Simulation summary

DFT-r2SCAN run on Rh5Zr4Y [P4/mmm] finished: shear modulus = 35.9 GPa, Young's modulus = 99.6 GPa, Poisson ratio = 0.39, density = 8.82 g/cm³, hydrostatic bulk modulus = 148 GPa, universal anisotropy index = 0.47
r²SCAN+U run on Mn3Sr4O10 [Cmce] finished: shear modulus = 61.0 GPa, Young's modulus = 156 GPa, Poisson ratio = 0.28, density = 5.24 g/cm³, hydrostatic bulk modulus = 115 GPa, universal anisotropy index = 0.20
r²SCAN+U run on MnSb3(PO4)6 [P1] finished: shear modulus = 38.2 GPa, Young's modulus = 97.3 GPa, Poisson ratio = 0.27, density = 3.71 g/cm³, hydrostatic bulk modulus = 71.5 GPa, universal anisotropy index = 0.82
DFT-r2SCAN run on Zn2Ag4Ca3 [C2/m] finished: shear modulus = 17.8 GPa, Young's modulus = 47.9 GPa, Poisson ratio = 0.34, density = 5.55 g/cm³, hydrostatic bulk modulus = 47.9 GPa, universal anisotropy index = 0.31
DFT-r2SCAN run on Sc4CuAg3 [P4/mmm] finished: shear modulus = 36.3 GPa, Young's modulus = 96.1 GPa, Poisson ratio = 0.32, density = 6.14 g/cm³, hydrostatic bulk modulus = 90.4 GPa, universal anisotropy index = 0.59
DFT-r2SCAN run on Sc3Zr2In [Pmc21] finished: shear modulus = 39.1 GPa, Young's modulus = 99.7 GPa, Poisson ratio = 0.28, density = 5.09 g/cm³, hydrostatic bulk modulus = 74.2 GPa, universal anisotropy index = 0.18
DFT-r2SCAN run on Zn5Cu [Cm] finished: shear modulus = 59.5 GPa, Young's modulus = 151 GPa, Poisson ratio = 0.27, density = 8.04 g/cm³, hydrostatic bulk modulus = 107 GPa, universal anisotropy index = 0.13
DFT-r2SCAN run on TiNb3C2P2 [P3m1] finished: shear modulus = 151 GPa, Young's modulus = 371 GPa, Poisson ratio = 0.22, density = 6.40 g/cm³, hydrostatic bulk modulus = 224 GPa, universal anisotropy index = 0.28
DFT-r2SCAN run on Zn2Cu4MnMg [P4/mmm] finished: shear modulus = 36.5 GPa, Young's modulus = 98.7 GPa, Poisson ratio = 0.35, density = 7.31 g/cm³, hydrostatic bulk modulus = 111 GPa, universal anisotropy index = 12
DFT-r2SCAN run on Cu4CaSrGe2 [P-6m2] finished: shear modulus = 34.9 GPa, Young's modulus = 88.8 GPa, Poisson ratio = 0.27, density = 5.65 g/cm³, hydrostatic bulk modulus = 61.4 GPa, universal anisotropy index = 2.0
r²SCAN+U run on TiMnSb2O8 [Cmmm] finished: shear modulus = 96.9 GPa, Young's modulus = 249 GPa, Poisson ratio = 0.28, density = 5.73 g/cm³, hydrostatic bulk modulus = 184 GPa, universal anisotropy index = 1.6
DFT-r2SCAN run on MgSiB [R3m] finished: shear modulus = 69.8 GPa, Young's modulus = 170 GPa, Poisson ratio = 0.22, density = 2.50 g/cm³, hydrostatic bulk modulus = 96.7 GPa, universal anisotropy index = 2.7